Relaxed structures from a DFT study of these cases:
- an O vacancy with added H and F near the interface of amorphous HfO2 on amorphous SiO2
- an O vacancy near the interface of amorphous HfO2 on amorphous SiO2

They can include metastable forms and reference structures, such as a clean host or a free molecule. Learned potentials proposed many of the starting structures, and made any amorphous part.

A periodic cell (FHHf40O149Si35, charge +2), relaxed in r2SCAN:
226
Lattice="11 0 0 0 11 0 0 0 24.3671" pbc="T T T"
O 7.047 3.718 0.094
Hf 8.056 7.38 0.104
Si 8.009 2.403 0.182
Hf 3.298 10.766 0.23
O 0.795 8.697 0.477
O 1.217 3.292 0.557
O 7.051 1.276 0.941
Hf 4.362 7.616 0.896
O 9.332 2.839 1.067
Hf 10.646 4.663 1.124
O 6.275 8.03 1.234
O 1.61 0.273 1.283
Hf 10.816 10.328 1.25
O 9.071 8.746 1.364
O 8.757 5.865 1.453
Hf 7.287 10.101 1.461
O 3.995 0.886 1.867
O 3.373 9.253 1.916
O 9.087 0.169 1.959
Hf 2.256 2.13 2.044
O 0.702 5.919 2.274
O 4.239 3.38 2.49
O 3.493 6.708 2.485
Hf 5.701 1.959 2.662
O 0.25 9.149 2.946
O 5.842 10.788 2.915
O 0.256 1.605 2.952
O 7.416 3.035 2.963
Hf 9.294 1.923 3.053
Hf 7.931 4.995 3.137
O 9.86 4.179 3.214
Hf 1.706 7.687 3.198
O 7.587 9.165 3.282
O 1.703 3.584 3.405
Hf 9.386 8.308 3.363
Hf 3.74 10.476 3.501
Hf 4.005 5.062 3.643
O 5.997 5.506 3.61
O 2.603 1.052 3.931
O 8.198 0.63 4.318
Hf 0.442 5.046 4.297
O 8.367 6.691 4.285
O 10.959 7.146 4.383
O 2.77 8.787 4.528
O 5.419 1.69 4.618
O 2.238 6.028 4.623
Hf 6.703 10.136 4.808
Hf 1.156 2.043 4.942
O 10.026 2.354 5.152
O 4.709 10.205 5.233
O 9.318 9.132 5.27
O 3.934 3.904 5.35
O 7.66 4.445 5.412
O 6.191 8.217 5.45
O 0.32 0.207 5.59
O 4.521 6.326 5.574
Hf 6.581 6.25 5.598
O 1.302 3.906 5.829
Hf 9.245 0.391 6.003
O 10.219 5.335 5.989
Hf 4.185 8.384 6.135
Hf 9.854 7.34 6.16
Hf 4.479 2.179 6.287
Hf 9.111 3.669 6.495
O 2.465 1.636 6.605
Hf 2.795 5.18 6.575
O 7.338 10.684 6.668
O 8.087 6.794 7.026
O 8.419 1.873 7.104
O 0.473 8.083 7.112
Hf 0.862 10.128 7.122
O 2.785 9.649 7.399
O 3.283 7.001 7.542
O 4.914 0.573 7.57
O 5.96 2.894 7.556
O 9.868 10.358 7.698
O 5.123 8.796 7.947
O 3.446 3.701 7.968
O 1.261 5.582 8.02
Hf 6.843 1.005 8.138
O 0.078 3.047 8.066
O 5.846 5.728 8.078
O 8.885 4.293 8.418
Hf 1.881 2.25 8.476
O 0.972 0.44 8.63
Hf 1.703 7.493 8.737
Hf 7.823 6.01 8.883
Hf 4.022 10.324 8.933
Hf 5.187 4.003 9.155
Hf 10.87 4.65 9.228
Hf 4.903 7.337 9.338
O 9.776 6.492 9.402
O 3.351 1.294 9.55
O 8.441 1.165 9.591
O 0.462 8.973 9.618
O 6.213 10.444 9.628
O 6.946 7.59 9.738
O 3.232 8.466 9.73
Hf 10.142 10.856 9.658
O 3.905 5.678 10.017
O 5.926 2.221 10.085
O 6.936 4.602 10.16
O 1.465 3.631 10.329
H 6.358 10.994 10.425
O 1.147 6.373 10.484
Hf 8.008 2.886 10.597
O 9.161 9.37 10.648
O 9.846 3.749 10.903
Hf 10.454 7.744 10.892
O 10.896 1.003 11.025
F 4.044 3.653 11.21
Hf 7.294 8.9 11.267
O 3.995 10.542 11.251
Hf 4.167 1.576 11.43
O 5.203 8.256 11.366
Hf 2.499 5.205 11.485
Hf 0.293 2.666 11.9
O 8.675 7.146 11.89
O 7.168 10.748 12.018
Si 4.238 9.259 12.226
O 2.388 1.906 12.341
O 7.894 2.25 12.41
O 0.314 7.672 12.632
O 5.434 1.509 12.901
Si 6.978 1.032 12.998
O 1.024 4.403 12.995
O 2.912 8.689 12.96
O 3.427 5.931 13.056
O 7.208 8.325 13.311
Si 8.356 7.16 13.486
O 5.135 9.746 13.518
O 0.326 1.905 13.749
Si 1.855 1.434 13.85
O 2.022 10.863 13.971
O 7.736 5.833 14.122
Si 0.084 7.56 14.215
O 9.659 4.156 14.251
Si 4.252 6.01 14.442
O 9.486 7.799 14.43
Si 5.998 8.705 14.395
Si 2.34 9.349 14.35
O 7.416 0.713 14.513
Si 0.25 4.559 14.477
O 5.284 7.281 14.502
O 5.026 4.591 14.61
O 0.448 6.123 14.802
O 2.795 2.193 14.891
O 0.995 8.674 14.913
Si 8.402 4.727 15.136
O 3.425 9.268 15.546
O 6.869 9.373 15.57
O 7.207 3.772 15.694
O 0.702 3.821 15.824
O 3.406 6.23 15.817
Si 7.607 10.841 15.842
Si 5.593 3.889 15.972
O 4.936 2.435 16.28
O 9.168 10.899 16.279
Si 3.384 1.987 16.387
O 9.104 5.431 16.398
O 3.049 0.485 16.841
O 0.29 1.411 16.874
Si 3.359 9.925 17.032
O 6.825 0.387 17.138
Si 0.889 2.917 17.148
O 5.1 4.82 17.224
Si 4.188 6.178 17.253
O 2.494 2.895 17.392
Si 9.981 0.651 17.48
O 5.269 7.371 17.462
O 4.764 9.89 17.738
O 2.375 9.04 17.946
Si 8.909 5.732 17.972
O 7.593 6.583 18.165
Si 6.155 10.426 18.245
O 9.138 1.818 18.258
O 3.095 6.447 18.416
O 0.152 3.478 18.478
O 10.174 6.574 18.493
Si 6.428 7.562 18.585
O 7.006 9.078 18.552
O 10.331 10.553 18.613
O 8.699 4.356 18.778
Si 9.679 3.119 19.075
Si 2.59 7.87 19.06
O 5.939 0.27 19.58
O 1.186 7.632 19.747
Si 10.65 7.239 19.878
O 5.909 7.152 20.067
Si 9.864 10.196 20.125
O 3.631 8.394 20.204
O 9.831 8.589 20.26
O 8.402 10.781 20.487
Si 7.005 0.546 20.742
O 9.682 2.888 20.691
O 7.204 2.134 20.817
O 10.47 6.156 21.079
Si 4.726 7.582 21.087
O 10.93 10.895 21.136
Si 8.367 2.885 21.641
O 3.955 6.303 21.711
O 7.833 4.357 22.029
O 6.321 0.041 22.109
O 5.41 8.534 22.237
Si 0.453 0.349 22.581
O 1.017 1.886 22.572
Si 10.692 6.588 22.625
O 1.069 7.507 22.555
O 5.213 4.236 22.677
O 2.611 4.133 22.778
Si 3.893 5.162 22.872
O 1.755 10.3 22.929
Si 6.125 9.755 23.026
O 8.553 2.069 23.051
O 9.457 7.463 23.134
Si 6.696 4.65 23.155
Si 1.982 2.823 23.496
Si 1.623 8.678 23.481
O 6.769 6.187 23.566
O 10.821 5.355 23.679
O 10.449 0.046 23.782
O 3.206 8.633 23.849
O 7.511 9.361 23.781
O 3.092 1.81 24.128
O 3.945 5.94 24.287
O 5.263 10.24 24.341

A periodic cell (FHHf40O149Si35), relaxed in r2SCAN:
226
Lattice="11 0 0 0 11 0 0 0 24.3671" pbc="T T T"
O 6.994 3.696 0.031
Si 7.944 2.374 0.141
Hf 8.036 7.361 0.09
Hf 3.295 10.805 0.176
O 1.182 3.262 0.511
O 0.722 8.779 0.485
Hf 4.319 7.648 0.848
O 6.986 1.272 0.911
O 9.278 2.807 0.997
Hf 10.591 4.634 1.106
O 1.634 0.295 1.219
O 6.242 8.019 1.168
Hf 10.805 10.443 1.328
O 8.712 5.833 1.406
O 9.017 8.729 1.356
Hf 7.252 10.101 1.447
O 3.98 0.926 1.814
O 3.393 9.291 1.877
O 8.996 0.164 1.959
Hf 2.222 2.138 2.019
O 0.642 5.915 2.224
O 3.463 6.745 2.436
O 4.178 3.419 2.479
Hf 5.65 1.993 2.653
O 0.172 1.475 2.822
O 7.376 3.044 2.933
O 0.223 9.183 2.937
O 5.827 10.822 2.897
Hf 9.239 1.922 3.055
Hf 7.896 5.017 3.15
O 9.819 4.147 3.155
Hf 1.686 7.714 3.187
O 1.538 3.52 3.34
O 7.539 9.167 3.271
Hf 9.352 8.326 3.365
Hf 3.733 10.496 3.477
Hf 4.04 5.137 3.635
O 5.993 5.557 3.564
O 2.562 1.063 3.878
Hf 0.384 5.055 4.242
O 8.38 6.703 4.236
O 8.196 0.642 4.35
O 10.971 7.177 4.354
O 2.211 6.031 4.542
O 2.743 8.828 4.488
O 5.362 1.721 4.596
Hf 6.699 10.16 4.804
Hf 1.13 2.063 4.921
O 10.001 2.365 5.105
O 4.71 10.216 5.192
O 3.881 3.922 5.288
O 9.316 9.138 5.256
O 7.634 4.474 5.378
O 0.298 0.226 5.464
O 4.517 6.35 5.512
O 6.208 8.249 5.47
O 1.262 3.934 5.749
Hf 6.601 6.292 5.692
O 10.163 5.349 5.894
Hf 9.259 0.379 6.054
Hf 9.944 7.38 6.172
Hf 4.217 8.417 6.175
Hf 4.456 2.226 6.301
Hf 9.071 3.664 6.494
Hf 2.73 5.214 6.499
O 2.388 1.639 6.598
O 7.345 10.701 6.668
O 8.154 6.992 6.987
Hf 1.032 10.23 6.972
O 0.593 8.183 7.051
O 8.532 1.837 7.248
O 2.908 9.715 7.28
O 4.878 0.63 7.534
O 5.958 2.912 7.51
O 3.248 7.014 7.477
O 10.087 10.316 7.633
O 6.01 5.889 7.838
O 0.026 3.052 7.94
O 3.391 3.735 7.893
O 1.182 5.593 7.866
O 5.121 8.83 7.972
Hf 6.848 0.937 8.207
O 8.878 4.537 8.251
Hf 1.799 2.28 8.541
O 1.157 0.359 8.646
Hf 1.685 7.458 8.683
Hf 5.162 4.297 8.916
Hf 7.904 6.257 8.881
Hf 3.976 10.468 8.953
Hf 10.788 4.649 9.137
O 9.898 6.664 9.208
O 8.285 10.865 9.415
Hf 4.901 7.502 9.482
H 7.787 2.178 9.598
O 3.33 1.46 9.67
O 6.992 7.822 9.733
O 3.178 8.569 9.68
O 0.516 8.855 9.718
Hf 10.29 10.536 9.667
O 5.872 10.761 9.68
O 4.036 5.722 9.924
O 6.881 4.941 10.104
O 5.512 2.837 10.246
O 1.151 3.517 10.307
O 1.135 6.226 10.301
O 9.517 3.856 10.737
Hf 7.304 9.63 10.711
O 10.773 0.984 10.906
Hf 7.431 3.256 11.023
Hf 10.505 7.536 10.968
O 9.347 9.183 10.975
O 5.166 8.523 11.306
Hf 4.129 1.825 11.476
O 4.026 10.827 11.477
O 8.925 6.479 11.697
Hf 10.742 2.661 11.807
F 3.57 3.848 11.809
Hf 2.144 5.346 11.849
Si 4.285 9.47 12.292
O 7.443 10.809 12.272
O 2.322 1.744 12.448
O 8.622 2.198 12.422
O 6.136 2.081 12.499
O 0.738 6.97 12.559
O 0.814 4.282 12.936
O 7.336 8.156 12.902
O 2.892 8.953 12.942
Si 7.442 1.208 13.022
Si 8.404 6.945 13.133
O 3.329 6.167 13.206
O 5.284 9.793 13.548
Si 1.635 1.361 13.852
O 0.235 2.225 13.907
O 7.703 5.762 13.988
O 9.66 7.55 13.975
O 1.281 10.785 13.955
Si 0.221 7.1 14.112
Si 6.321 8.684 14.088
Si 2.079 9.418 14.276
O 5.453 7.371 14.448
O 9.496 4.004 14.489
Si 0.14 4.088 14.545
Si 4.315 6.208 14.478
O 7.565 0.974 14.609
O 4.968 4.715 14.617
O 1.034 8.31 14.779
O 0.405 5.72 14.876
O 2.675 1.751 15.017
Si 8.298 4.834 15.19
O 7.287 9.361 15.202
O 3.137 9.637 15.462
Si 7.82 10.824 15.712
O 7.12 3.89 15.782
Si 5.506 3.914 15.93
O 3.578 6.488 15.909
O 4.944 2.403 16.041
O 0.579 3.613 16.037
O 9.373 10.858 16.188
Si 3.464 1.88 16.419
O 8.836 5.777 16.392
O 6.976 0.17 17.04
O 0.529 1.167 17.036
Si 3.47 9.926 16.999
O 3.464 0.508 17.239
O 4.89 4.647 17.248
Si 1.009 2.723 17.293
Si 4.304 6.162 17.328
O 4.979 9.503 17.323
O 2.615 2.862 17.384
Si 10.122 0.485 17.487
O 5.653 7.015 17.556
Si 9.034 5.709 17.993
O 2.509 9.094 17.984
Si 6.242 10.164 18.052
O 9.264 1.651 18.237
O 10.381 6.476 18.443
O 8.953 4.182 18.465
O 3.262 6.546 18.499
O 7.155 8.902 18.501
O 10.332 10.344 18.608
O 0.348 3.181 18.701
O 7.867 6.417 18.81
Si 6.626 7.395 18.778
Si 9.78 2.954 19.061
Si 2.674 7.942 19.112
O 5.893 0.017 19.373
O 1.251 7.675 19.751
Si 10.739 7.175 19.86
Si 9.819 10.074 20.123
O 5.918 7.201 20.212
O 3.665 8.483 20.289
O 9.843 8.468 20.273
O 8.328 10.626 20.408
Si 6.903 0.363 20.581
O 7.096 1.956 20.68
O 9.548 2.811 20.659
O 10.563 6.092 21.059
Si 4.687 7.583 21.176
O 10.802 10.861 21.152
Si 8.198 2.759 21.555
O 3.857 6.289 21.669
O 7.651 4.236 21.894
O 6.183 10.872 21.936
O 5.341 8.418 22.416
O 0.938 1.889 22.515
Si 0.367 0.353 22.581
Si 10.674 6.566 22.613
O 1.023 7.525 22.583
O 2.52 4.142 22.731
O 5.116 4.237 22.669
Si 3.8 5.165 22.852
O 1.678 10.319 22.884
O 8.395 1.987 22.982
Si 6.099 9.716 23.029
Si 6.625 4.619 23.1
O 9.405 7.418 23.071
Si 1.922 2.809 23.442
O 6.78 6.15 23.496
Si 1.544 8.727 23.495
O 10.789 5.332 23.657
O 7.509 9.377 23.743
O 10.403 0.098 23.821
O 3.135 8.685 23.834
O 3.076 1.806 23.997
O 3.866 5.969 24.245
O 5.265 10.274 24.32

A periodic cell (FHHf40O149Si35, charge +2), relaxed in HSE06:
226
Lattice="11 0 0 0 11 0 0 0 24.3671" pbc="T T T"
O 7.025 3.678 0.098
Hf 8.024 7.371 0.112
Si 8.003 2.38 0.192
Hf 3.275 10.747 0.25
O 0.791 8.673 0.496
O 1.178 3.293 0.566
O 7.051 1.252 0.947
Hf 4.333 7.593 0.895
O 9.308 2.825 1.093
Hf 10.601 4.653 1.136
O 6.24 8.04 1.228
O 1.57 0.254 1.325
Hf 10.792 10.284 1.255
O 9.032 8.717 1.397
O 8.716 5.831 1.456
Hf 7.275 10.088 1.481
O 3.964 0.878 1.883
O 3.407 9.266 1.897
O 9.081 0.148 1.991
Hf 2.222 2.123 2.057
O 0.63 5.913 2.314
O 4.202 3.367 2.483
O 3.437 6.695 2.478
Hf 5.669 1.945 2.647
O 5.838 10.79 2.917
O 0.219 1.626 3.007
O 7.389 3.003 2.978
O 0.207 9.097 2.96
Hf 9.256 1.899 3.094
Hf 7.89 4.967 3.135
O 9.816 4.156 3.239
Hf 1.657 7.642 3.224
O 7.571 9.169 3.315
O 1.673 3.592 3.41
Hf 9.347 8.29 3.419
Hf 3.716 10.475 3.5
Hf 3.959 5.041 3.635
O 5.958 5.478 3.601
O 2.571 1.053 3.948
Hf 0.38 5.025 4.325
O 8.323 6.655 4.277
O 8.197 0.611 4.385
O 10.92 7.119 4.453
O 2.735 8.789 4.504
O 5.376 1.673 4.596
O 2.192 6.012 4.626
Hf 6.686 10.134 4.839
Hf 1.109 2.041 4.946
O 9.943 2.366 5.231
O 4.691 10.184 5.213
O 3.887 3.888 5.336
O 9.291 9.076 5.339
O 7.6 4.42 5.437
O 6.162 8.206 5.453
O 0.249 0.225 5.58
Hf 6.547 6.242 5.587
O 4.488 6.305 5.559
O 1.258 3.898 5.83
Hf 9.189 0.416 6.114
O 10.157 5.294 6.054
Hf 4.151 8.37 6.119
Hf 9.846 7.316 6.235
Hf 4.435 2.16 6.258
O 2.416 1.613 6.607
Hf 9.017 3.655 6.555
Hf 2.764 5.164 6.563
O 7.315 10.691 6.713
O 8.041 6.777 7.027
Hf 0.916 10.141 7.049
O 0.474 8.116 7.147
O 8.402 1.855 7.303
O 2.818 9.653 7.305
O 4.873 0.559 7.538
O 5.899 2.881 7.512
O 3.229 6.983 7.522
O 9.937 10.389 7.762
O 5.085 8.752 7.926
O 3.412 3.682 7.951
O 1.254 5.548 8.014
O 0.07 3.004 8.104
O 5.833 5.724 8.07
Hf 6.722 0.983 8.237
Hf 1.883 2.22 8.498
O 8.802 4.245 8.537
O 1.112 0.33 8.655
Hf 1.655 7.44 8.75
Hf 7.814 6.083 8.91
Hf 4.011 10.302 8.921
Hf 5.158 4.012 9.106
Hf 10.868 4.629 9.224
O 9.818 6.514 9.232
Hf 4.857 7.31 9.308
O 3.429 1.339 9.545
O 6.062 10.478 9.641
O 6.915 7.631 9.744
O 3.17 8.451 9.668
O 0.458 8.916 9.715
Hf 10.33 10.64 9.715
O 8.398 1.05 9.805
O 6.033 2.305 9.994
O 3.846 5.654 9.984
O 6.855 4.733 10.207
O 1.483 3.589 10.324
Hf 7.99 3.111 10.55
O 1.084 6.291 10.501
O 9.06 9.235 10.629
H 8.052 0.648 10.66
O 9.894 3.754 10.897
Hf 10.386 7.627 10.943
O 10.924 0.975 10.985
Hf 7.03 9.278 11
F 4.064 3.617 11.193
O 5.101 8.269 11.258
O 3.838 10.524 11.265
Hf 4.164 1.533 11.435
Hf 2.5 5.159 11.488
Hf 0.305 2.634 11.883
O 8.948 6.595 11.906
O 7.487 10.967 11.993
Si 4.174 9.237 12.192
O 2.406 1.887 12.365
O 7.876 2.489 12.373
O 0.368 7.84 12.603
O 5.506 1.5 12.834
Si 7.085 1.198 12.974
O 1.024 4.371 12.979
O 3.466 5.914 13.017
O 7.287 8.202 12.961
O 2.956 8.657 13.058
Si 8.397 7.027 13.341
O 5.295 9.731 13.295
O 0.315 1.898 13.734
Si 1.831 1.4 13.856
O 1.933 10.823 13.921
Si 6.183 8.664 14.13
O 7.691 5.853 14.172
Si 0.065 7.6 14.163
O 9.643 4.18 14.263
O 9.458 7.78 14.305
Si 0.234 4.573 14.449
Si 4.321 6.05 14.383
O 5.353 7.325 14.37
Si 2.304 9.35 14.393
O 7.521 0.864 14.481
O 5.061 4.62 14.591
O 0.442 6.144 14.698
O 2.779 2.098 14.923
O 0.975 8.652 14.961
Si 8.391 4.753 15.152
O 7.066 9.38 15.264
O 3.402 9.382 15.564
O 7.211 3.784 15.716
Si 7.688 10.849 15.713
O 0.701 3.858 15.805
O 3.495 6.319 15.758
Si 5.598 3.908 15.958
O 9.217 10.911 16.244
O 4.932 2.46 16.253
Si 3.392 2.001 16.418
O 9.099 5.454 16.411
O 0.312 1.438 16.848
O 6.805 0.29 16.976
O 3.109 0.534 16.991
Si 0.893 2.949 17.127
Si 3.371 9.96 17.079
O 5.084 4.824 17.204
Si 4.239 6.218 17.208
O 2.495 2.951 17.369
O 5.371 7.348 17.424
Si 10.018 0.656 17.454
O 4.788 9.822 17.75
Si 8.938 5.713 17.991
O 2.375 9.079 17.982
O 9.159 1.798 18.245
Si 6.197 10.395 18.16
O 7.649 6.569 18.273
O 3.146 6.502 18.359
O 0.157 3.471 18.472
O 10.221 6.525 18.503
O 7.063 9.07 18.501
Si 6.473 7.562 18.589
O 10.388 10.565 18.587
O 8.709 4.323 18.765
Si 9.689 3.096 19.072
Si 2.609 7.881 19.058
O 6.035 0.308 19.455
O 1.224 7.57 19.748
Si 10.681 7.215 19.878
O 5.91 7.197 20.063
Si 9.914 10.192 20.093
O 3.625 8.386 20.229
O 9.887 8.587 20.219
O 8.451 10.77 20.446
Si 7.043 0.512 20.677
O 9.677 2.871 20.688
O 7.213 2.095 20.836
O 10.459 6.16 21.095
Si 4.722 7.565 21.094
O 10.956 10.881 21.134
Si 8.368 2.86 21.648
O 3.966 6.264 21.69
O 7.817 4.324 22.038
O 6.323 10.94 21.993
O 5.392 8.476 22.28
Si 0.448 0.33 22.59
O 1.004 1.867 22.592
Si 10.662 6.592 22.639
O 1.036 7.512 22.566
O 5.201 4.207 22.684
O 2.601 4.108 22.788
Si 3.884 5.138 22.864
Si 6.107 9.736 23.005
O 1.747 10.286 22.953
O 8.562 2.059 23.066
O 9.424 7.462 23.142
Si 6.683 4.615 23.163
Si 1.954 2.815 23.518
Si 1.607 8.666 23.494
O 6.763 6.144 23.591
O 10.791 5.369 23.703
O 10.443 0.006 23.784
O 7.478 9.357 23.798
O 3.184 8.613 23.862
O 3.044 1.807 24.183
O 3.93 5.926 24.271
O 5.227 10.293 24.268

A periodic cell (FHHf40O149Si35, charge +2), relaxed in HSE06:
226
Lattice="11 0 0 0 11 0 0 0 24.3671" pbc="T T T"
O 7.024 3.682 0.092
Hf 8.025 7.37 0.112
Si 7.999 2.383 0.192
Hf 3.284 10.747 0.25
O 0.794 8.675 0.495
O 1.181 3.292 0.566
Hf 4.332 7.587 0.9
O 7.048 1.257 0.952
O 9.306 2.826 1.091
Hf 10.603 4.65 1.135
O 6.239 8.036 1.223
O 1.577 0.252 1.314
Hf 10.795 10.291 1.255
O 9.032 8.724 1.386
O 8.717 5.846 1.476
Hf 7.271 10.088 1.476
O 3.968 0.876 1.886
O 3.409 9.263 1.895
O 9.077 0.146 1.981
Hf 2.224 2.115 2.055
O 0.647 5.897 2.307
O 4.205 3.364 2.497
O 3.441 6.688 2.483
Hf 5.669 1.943 2.669
O 5.831 10.784 2.925
O 0.217 1.605 2.996
O 7.387 3.009 2.982
O 0.206 9.097 2.954
Hf 9.255 1.897 3.083
O 9.82 4.154 3.234
Hf 7.895 4.97 3.158
Hf 1.652 7.636 3.22
O 7.557 9.154 3.301
O 1.67 3.572 3.416
Hf 9.342 8.285 3.398
Hf 3.715 10.466 3.502
Hf 3.964 5.037 3.647
O 5.96 5.479 3.623
O 2.562 1.035 3.938
Hf 0.39 5.012 4.322
O 8.328 6.661 4.304
O 8.178 0.606 4.363
O 10.914 7.11 4.423
O 2.741 8.773 4.5
O 5.371 1.671 4.616
O 2.192 6.003 4.63
Hf 6.678 10.116 4.834
Hf 1.114 2.019 4.948
O 9.957 2.349 5.207
O 4.683 10.18 5.226
O 9.276 9.085 5.309
O 3.905 3.884 5.352
O 7.614 4.42 5.444
O 6.147 8.193 5.455
O 0.256 0.207 5.611
Hf 6.535 6.229 5.611
O 4.474 6.306 5.571
O 1.268 3.883 5.834
O 10.168 5.292 6.04
Hf 9.183 0.396 6.079
Hf 4.134 8.366 6.119
Hf 9.82 7.307 6.199
Hf 4.452 2.156 6.294
Hf 9.044 3.638 6.548
O 2.431 1.607 6.606
Hf 2.765 5.154 6.57
O 7.299 10.68 6.706
O 8.038 6.771 7.036
O 0.447 8.088 7.12
Hf 0.849 10.127 7.115
O 8.396 1.844 7.245
O 2.766 9.642 7.356
O 3.229 6.977 7.538
O 4.882 0.55 7.577
O 5.926 2.857 7.562
O 9.856 10.352 7.742
O 3.422 3.667 7.949
O 5.072 8.748 7.926
O 1.252 5.549 8.025
O 0.052 3.032 8.076
O 5.826 5.714 8.059
Hf 6.768 0.95 8.254
Hf 1.858 2.228 8.474
O 8.816 4.24 8.515
O 0.973 0.404 8.654
Hf 1.631 7.457 8.736
Hf 7.811 6.039 8.904
Hf 4.007 10.288 8.925
Hf 5.157 3.988 9.131
Hf 10.856 4.635 9.23
O 9.796 6.503 9.269
Hf 4.824 7.28 9.283
O 3.353 1.293 9.541
O 0.397 8.952 9.647
O 3.153 8.429 9.683
O 6.083 10.428 9.674
Hf 10.185 10.72 9.704
O 8.38 1.087 9.775
O 6.897 7.592 9.755
O 3.851 5.623 9.982
O 5.93 2.254 10.065
O 6.872 4.656 10.165
O 1.47 3.589 10.31
Hf 8.016 3.008 10.529
O 1.084 6.32 10.505
O 9.012 9.249 10.647
O 9.886 3.713 10.893
Hf 10.393 7.672 10.933
Hf 6.988 9.189 10.979
O 10.858 0.932 11.058
H 7.943 0.469 11.203
F 4.029 3.614 11.226
O 3.862 10.509 11.246
O 5.077 8.21 11.257
Hf 4.184 1.532 11.392
Hf 2.484 5.163 11.485
Hf 0.322 2.611 11.874
O 8.986 6.612 11.927
O 7.531 0.027 12.007
Si 4.182 9.222 12.175
O 2.409 1.867 12.343
O 7.838 2.518 12.405
O 0.37 7.911 12.597
O 5.467 1.473 12.872
Si 7.042 1.267 13.038
O 1.025 4.368 12.961
O 3.457 5.923 13.008
O 7.316 8.209 12.969
O 2.985 8.669 13.076
O 5.359 9.727 13.223
Si 8.434 7.041 13.358
O 0.338 1.911 13.741
Si 1.854 1.408 13.846
O 1.954 10.832 13.945
Si 6.197 8.662 14.122
O 7.711 5.88 14.193
Si 0.087 7.625 14.154
O 9.645 4.183 14.255
O 5.348 7.336 14.35
O 9.482 7.807 14.325
Si 0.237 4.577 14.43
Si 4.316 6.058 14.369
Si 2.332 9.361 14.409
O 7.504 0.86 14.505
O 5.064 4.634 14.583
O 0.45 6.152 14.653
O 2.801 2.12 14.906
O 1.012 8.647 14.976
Si 8.403 4.759 15.154
O 7.056 9.383 15.269
O 3.442 9.393 15.572
O 7.213 3.795 15.707
O 3.491 6.332 15.743
Si 7.679 10.843 15.739
O 0.708 3.876 15.794
Si 5.6 3.927 15.953
O 4.939 2.477 16.254
O 9.21 10.917 16.256
Si 3.397 2.017 16.407
O 9.124 5.435 16.419
O 0.306 1.453 16.842
O 6.79 0.287 16.992
O 3.113 0.547 16.975
Si 0.891 2.965 17.116
Si 3.375 9.975 17.086
O 5.084 4.846 17.194
Si 4.231 6.235 17.195
O 2.493 2.962 17.358
O 5.355 7.373 17.413
Si 10.019 0.67 17.459
O 4.77 9.84 17.801
Si 8.934 5.719 17.991
O 2.365 9.089 17.971
O 9.159 1.813 18.248
O 7.632 6.57 18.229
Si 6.191 10.4 18.188
O 3.133 6.512 18.343
O 0.154 3.489 18.46
O 10.206 6.546 18.506
O 7.058 9.072 18.51
Si 6.464 7.563 18.578
O 10.392 10.579 18.591
O 8.707 4.338 18.782
Si 2.602 7.89 19.048
Si 9.692 3.111 19.075
O 6.041 0.318 19.477
O 1.219 7.581 19.742
Si 10.678 7.227 19.881
O 5.904 7.184 20.049
Si 9.92 10.204 20.098
O 3.624 8.387 20.216
O 9.887 8.6 20.225
O 8.46 10.784 20.452
Si 7.054 0.527 20.693
O 9.69 2.88 20.691
O 7.226 2.111 20.836
O 10.461 6.167 21.094
Si 4.722 7.568 21.083
O 10.968 10.889 21.132
Si 8.381 2.871 21.652
O 3.965 6.273 21.69
O 7.831 4.335 22.039
O 6.338 10.961 22.013
O 5.397 8.493 22.255
Si 0.459 0.332 22.591
O 1.015 1.869 22.591
Si 10.664 6.594 22.641
O 1.04 7.511 22.567
O 5.208 4.214 22.67
O 2.607 4.11 22.786
Si 3.89 5.141 22.86
Si 6.112 9.74 23.002
O 1.756 10.285 22.952
O 8.566 2.063 23.067
O 9.426 7.464 23.142
Si 6.687 4.62 23.157
Si 1.963 2.817 23.519
Si 1.613 8.666 23.496
O 6.764 6.149 23.584
O 10.788 5.368 23.701
O 10.45 0.009 23.781
O 7.48 9.353 23.794
O 3.191 8.611 23.861
O 3.053 1.81 24.183
O 3.936 5.922 24.27
O 5.236 10.29 24.271
